Computed values

We ran PET-OMAD-S+D3(BJ) (machine-learned potential) on In3PAsSb (Imm2) and found that its formation energy per atom is -0.06 eV atom⁻¹.

We ran DFT (PBE) on neutral H at an interstitial site in rhombohedral lanthanum titanium bismuth oxide (La₂TiBiO₆) (R3, No. 146) (supercell of 30 atoms) and found that its maximum host-atom displacement Δr_max is 0.518 Å.

When monoclinic aluminum indium gallium nitride (AlInGa₄N₆) (Cm, No. 8) is calculated with DFT (LDA) (remark: doubtful: it includes the strain energy of another functional's geometry), the excess enthalpy over a mechanical mixture of P31m AlIn₅N₆ and P31m AlGa₅N₆ is 14.74 meV atom⁻¹.

We ran PET-OMAD-S (machine-learned potential) on rhombohedral ordered Hg₀.₂Zn₀.₈Se₀.₆Te₀.₄(11-20) surface (R3m, No. 160) (thickness t = 8.3 Å) and found that its E_surf is 0.21 J/m2.

We ran DFT (PBEsol) on rhombohedral ordered Hg₀.₅Zn₀.₅Te (R3m, No. 160) (remark: doubtful: the gap is so narrow that the bands may be crossed or inverted) and found that its computed direct band gap is 0.027 eV.

When the (10-10) surface of delta′-NbN (P63/mmc) (10.3 Å film) is calculated with DFT (LDA) (remark: doubtful: it includes the strain energy of another functional's geometry), the E_surf is 2.78 J/m2.

When B substituting for N (site 1 of 2) in Hf4CN3 (Cmmm) (16.7% B) is calculated with DFT (r2SCAN), the D(E) averaged from about 0.4 eV below to about 0.4 eV above E_F is 0.214 states/eV per atom.

We ran DFT (PBE) on In2GaAlN4 (Pm) and found that its bulk modulus is 149 GPa.

When a (010)-oriented surface of monoclinic niobium antimonide (NbSb₂) (C2/m, No. 12) (thickness t = 5.4 Å) is calculated with DFT (PBEsol), the mean nearest-neighbor separation is 2.747 Å, the extent of the slab's atomic coordinates along the surface normal is 4.154 Å and the minimum nearest-neighbour distance is 2.579 Å.

We ran DFT (PBE) on a sheet of Si2AsP and found that its alloy formation energy referenced to the corresponding SiP and SiAs sheets is 4.289 meV atom⁻¹.

When the (100) surface of In2Al3As5 (Imm2) (8.3 Å film) is calculated with MS2 (remark: doubtful: it includes the strain energy of another functional's geometry), the E_surf is 0.72 J/m2.

We ran DFT (r2SCAN) on Lu3GaO6 (R-3) and found that its CBM effective mass is 0.41 m₀.

When a (11-20)-oriented surface of trigonal manganese iron telluride (MnFeTe₂) (P-3m1, No. 164) (thickness t = 6.1 Å) is calculated with DFT (PBEsol), the E_surf is 0.87 J/m2.

We ran hybrid DFT (HSE06) on Ca4SiIBr3 (P-43m) and found that its computed energy band gap is 1.08 eV.

We ran DFT (PBEsol) on Cu6In3ScGa2O12 (P-31m) and found that its D_calc is 6.058 g/cm3, its mean nearest-neighbor separation is 1.900 Å, its a-axis length is 5.506 Å, its lattice constant c is 11.51 Å, its average nearest-neighbor distance around Ga (CN = 6) is 2.040 Å and its average nearest-neighbor distance around Sc (CN = 6) is 2.147 Å.

When cubic Ga₄P₃N (P-43m, No. 215) is calculated with PET-OMat-S (machine-learned potential), the cell volume per atom is 18.3 Å^3/atom.